Computed values

With r2SCAN+SOC, we obtain for free holes in Péligot's salt (KCrO3Cl) (remark: The holes are so heavy that they may hop rather than move in bands, which the calculation assumes) a Seebeck coefficient at 300 K (doping 1e+18 per cm³) of 783 μV/K, a Seebeck coefficient at 300 K (doping 1e+19 per cm³) of 585 μV/K, a Seebeck coefficient at 300 K (doping 1e+20 per cm³) of 386 μV/K and a Seebeck coefficient at 300 K (doping 1e+21 per cm³) of 182 μV/K.
With r2SCAN+SOC, we obtain for negative charge carriers (e⁻) in antiferroelectric NaCN a Seebeck coefficient at 300 K (doping 1e+18 per cm³) of -749 μV/K, a Seebeck coefficient at 300 K (doping 1e+19 per cm³) of -551 μV/K, a Seebeck coefficient at 300 K (doping 1e+20 per cm³) of -353 μV/K and a Seebeck coefficient at 300 K (doping 1e+21 per cm³) of -159 μV/K.
Calculations on free holes in monoclinic AsS2 (space group P21) with HSE06+SOC yield a Seebeck coefficient at 300 K (doping 1e+18 per cm³) of 520 μV/K, a Seebeck coefficient at 300 K (doping 1e+19 per cm³) of 323 μV/K, a Seebeck coefficient at 300 K (doping 1e+20 per cm³) of 143 μV/K and a Seebeck coefficient at 300 K (doping 1e+21 per cm³) of 43 μV/K.
With HSE06+SOC, we obtain for holes in ThAgPO (space group P4/nmm) a Seebeck coefficient at 300 K (doping 1e+18 per cm³) of 322 μV/K, a Seebeck coefficient at 300 K (doping 1e+19 per cm³) of 146 μV/K and a Seebeck coefficient at 300 K (doping 1e+20 per cm³) of 53 μV/K.
Calculations on free holes in monoclinic Na3SbO4 (space group P2/c) with HSE06+SOC (remark: The holes are so heavy that they may hop rather than move in bands, which the calculation assumes) yield a Seebeck coefficient at 300 K (doping 1e+18 per cm³) of 808 μV/K, a Seebeck coefficient at 300 K (doping 1e+19 per cm³) of 610 μV/K, a Seebeck coefficient at 300 K (doping 1e+20 per cm³) of 411 μV/K and a Seebeck coefficient at 300 K (doping 1e+21 per cm³) of 212 μV/K.
With r2SCAN+SOC, we obtain for free holes in monoclinic ordered CaSe0.2S0.8 (space group C2/m) a Seebeck coefficient at 300 K (doping 1e+18 per cm³) of 477 μV/K, a Seebeck coefficient at 300 K (doping 1e+19 per cm³) of 287 μV/K, a Seebeck coefficient at 300 K (doping 1e+20 per cm³) of 134 μV/K and a Seebeck coefficient at 300 K (doping 1e+21 per cm³) of 51 μV/K.
With r2SCAN+SOC, we obtain for negative charge carriers (e⁻) in tetragonal AgCd2AlTe4 (space group I-42m) a Seebeck coefficient at 300 K (doping 1e+18 per cm³) of -224 μV/K, a Seebeck coefficient at 300 K (doping 1e+19 per cm³) of -78 μV/K and a Seebeck coefficient at 300 K (doping 1e+20 per cm³) of -23 μV/K.
With r2SCAN+SOC, we obtain for holes in Cs2Te3 (space group Cmc21) (remark: The undoped crystal's own electrons and holes change the coefficient by 10 μV/K or more up to 10¹⁸ per cm³ at 600 K and up to 10¹⁹ at 900 K, and the second set's often at heavier doping and lower temperature too. Those values, of which some even have their sign reversed, hang on the gap, and on giving electrons and holes the same relaxation time. r2SCAN usually makes a gap too narrow. HSE06 gives these bands a gap of 1.08 eV) a Seebeck coefficient at 300 K (doping 1e+18 per cm³) of 687 μV/K, a Seebeck coefficient at 300 K (doping 1e+19 per cm³) of 489 μV/K, a Seebeck coefficient at 300 K (doping 1e+20 per cm³) of 291 μV/K and a Seebeck coefficient at 300 K (doping 1e+21 per cm³) of 94 μV/K.
With r2SCAN+SOC, we obtain for free holes in orthorhombic ordered Ba1.5Sr0.5Si (space group Pmc21) (remark: The undoped crystal's own electrons and holes change the coefficient by 10 μV/K or more up to 10¹⁹ per cm³ at 600 K and up to 10²⁰ at 900 K, and the second set's often at heavier doping and lower temperature too. Those values, of which some even have their sign reversed, hang on the gap, and on giving electrons and holes the same relaxation time. r2SCAN usually makes a gap too narrow. HSE06 gives these bands a gap of 0.60 eV) a Seebeck coefficient at 300 K (doping 1e+18 per cm³) of 499 μV/K, a Seebeck coefficient at 300 K (doping 1e+19 per cm³) of 304 μV/K, a Seebeck coefficient at 300 K (doping 1e+20 per cm³) of 138 μV/K and a Seebeck coefficient at 300 K (doping 1e+21 per cm³) of 60 μV/K.
Calculations on free holes in rhombohedral CuPO3 (space group R-3) with HSE06+SOC (remark: The holes are so heavy that they may hop rather than move in bands, which the calculation assumes) yield a Seebeck coefficient at 300 K (doping 1e+18 per cm³) of 832 μV/K, a Seebeck coefficient at 300 K (doping 1e+19 per cm³) of 634 μV/K, a Seebeck coefficient at 300 K (doping 1e+20 per cm³) of 435 μV/K and a Seebeck coefficient at 300 K (doping 1e+21 per cm³) of 233 μV/K.
With HSE06+SOC, we obtain for free holes in triclinic Sr2P4O12·6H2O (space group P-1) (remark: The holes are so heavy that they may hop rather than move in bands, which the calculation assumes) a Seebeck coefficient at 300 K (doping 1e+18 per cm³) of 708 μV/K, a Seebeck coefficient at 300 K (doping 1e+19 per cm³) of 509 μV/K, a Seebeck coefficient at 300 K (doping 1e+20 per cm³) of 312 μV/K and a Seebeck coefficient at 300 K (doping 1e+21 per cm³) of 125 μV/K.
With r2SCAN+SOC, we obtain for negative charge carriers (e⁻) in rhombohedral Ba3(BO3)2 (space group R-3c) a Seebeck coefficient at 300 K (doping 1e+18 per cm³) of -416 μV/K, a Seebeck coefficient at 300 K (doping 1e+19 per cm³) of -230 μV/K, a Seebeck coefficient at 300 K (doping 1e+20 per cm³) of -130 μV/K and a Seebeck coefficient at 300 K (doping 1e+21 per cm³) of -96 μV/K.
Calculations on holes in ScAlWO6 (space group P-31c) with HSE06+SOC yield a Seebeck coefficient at 300 K (doping 1e+18 per cm³) of 726 μV/K, a Seebeck coefficient at 300 K (doping 1e+19 per cm³) of 528 μV/K, a Seebeck coefficient at 300 K (doping 1e+20 per cm³) of 330 μV/K and a Seebeck coefficient at 300 K (doping 1e+21 per cm³) of 145 μV/K.
With r2SCAN+SOC, we obtain for electrons in AgCd2GaO4 (space group I-42m) (remark: The undoped crystal's own electrons and holes change the coefficient by 10 μV/K or more up to 10¹⁹ per cm³ at 300 K, up to 10¹⁹ at 600 K and up to 10²⁰ at 900 K, and the second set's often at heavier doping and lower temperature too. Those values hang on the overlap, and on giving electrons and holes the same relaxation time. r2SCAN can close a real gap. HSE06 gives these bands a gap of 1.07 eV) a Seebeck coefficient at 300 K (doping 1e+18 per cm³) of -51 μV/K, a Seebeck coefficient at 300 K (doping 1e+19 per cm³) of -59 μV/K and a Seebeck coefficient at 300 K (doping 1e+20 per cm³) of -29 μV/K.
With r2SCAN+SOC, we obtain for free holes in orthorhombic BaLaAuTe2Se (space group Cmcm) (remark: The undoped crystal's own electrons and holes change the coefficient by 10 μV/K or more up to 10¹⁸ per cm³ at 900 K, and the second set's often at heavier doping and lower temperature too. Those values hang on the gap, and on giving electrons and holes the same relaxation time. r2SCAN usually makes a gap too narrow. HSE06 gives these bands a gap of 1.31 eV) a Seebeck coefficient at 300 K (doping 1e+18 per cm³) of 400 μV/K, a Seebeck coefficient at 300 K (doping 1e+19 per cm³) of 215 μV/K, a Seebeck coefficient at 300 K (doping 1e+20 per cm³) of 92 μV/K and a Seebeck coefficient at 300 K (doping 1e+21 per cm³) of 33 μV/K.
Calculations on holes in BaHfSi3O9 (space group P-6c2) with HSE06+SOC yield a Seebeck coefficient at 300 K (doping 1e+18 per cm³) of 700 μV/K, a Seebeck coefficient at 300 K (doping 1e+19 per cm³) of 502 μV/K, a Seebeck coefficient at 300 K (doping 1e+20 per cm³) of 303 μV/K and a Seebeck coefficient at 300 K (doping 1e+21 per cm³) of 111 μV/K.